Calculated properties

At the RPBE//rev-vdW-DF2 level, the reaction Si3H8* → SiH3SiHSiH3* + H* on Ru/Si-terminated CsCl-type RuSi(110) precovered with 1.2 dmbd per nm² (1.7 nm² cell, dmbd: 2,3-dimethylbutadiene) (remark: the surface itself rearranges; the clean surface was searched harder than the layer; the clean surface's cell may differ in width) shows a change in apparent activation energy relative to the clean surface, both measured from the gas phase of 0.45 eV.
At the DFT (LDA) level, Sc-doped polar orthorhombic HfO₂ (Pca2₁) with Sc on 6.25% of cation sites and charge-compensating vacancies on 1.56% of O sites ((111) film at +3% biaxial strain, one quasi-random Hf30Sc2O63 cell, single domain, axis 1 the long one and 3 along the polarization as counted from fluorite) (remark: not checked against measurements; functionals disagree widely) shows a piezoelectric charge constant d33,f of a clamped film, perpendicular to the film plane of 2.46 pm/V.